Calculated properties

r²SCAN run on SnNbSe2(10-11) surface (P63/mmc, hexagonal), terminated by a half layer of Sn, with Se beneath finished: tensile surface stress averaged over directions = -0.2 N/m
r²SCAN run on Co5Ni2(001) surface (C2/m, monoclinic), Co-terminated, with Ni, Co, Co and Co beneath finished: tensile surface stress averaged over directions = 1.8 N/m
r²SCAN run on MoPt2-type VPt2(001) surface, Pt-terminated, with V beneath finished: tensile surface stress averaged over directions = 3.1 N/m
r²SCAN run on B27 YCu(100) surface, Y-terminated, with Cu beneath finished: tensile surface stress averaged over directions = 1.5 N/m
r2SCAN+rVV10 run on C6H6CuN5(010) surface (Pmmn, orthorhombic), terminated by 2 H (out of NH2), with C, H, C, N (out of NH2), CuC2N3, NH2, C, C, H, H, C, C and NH2 beneath finished: tensile surface stress averaged over directions = -0.2 N/m
r2SCAN+U run on MnInGaF6(2-1-14) surface (P312, trigonal), F-terminated, with MnInGaF4 beneath finished: tensile surface stress averaged over directions = 0.1 N/m
r²SCAN run on BeP2(001) surface (P41212, tetragonal), BeP-terminated, with 2 P beneath finished: tensile surface stress averaged over directions = 0.0 N/m
r²SCAN run on Zr3AuIn2 (P4/mmm), (103) surface, ending in Zr3AuIn2 over Zr3AuIn2 finished: tensile surface stress averaged over directions = 1.8 N/m